| formula | system | method | remark | precursor-state adsorption energy before reaction (negative = bound) [eV] | reaction energy at the most stable site found, from separated reactants to product [eV] |
|---|---|---|---|---|---|
| clean Si(001)-(2×1) surface | reaction Si4H10(g) → Si2H5* + Si2H5* (dissociative adsorption; the two halves go to facing atoms of two dimer rows) at whichever two nearby dimer atoms give the lowest path (bare Si and bare Si), 2.36 nm² supercell | RPBE//r²SCAN+rVV10 | not checked against measurements | 0.17 | -1.52 |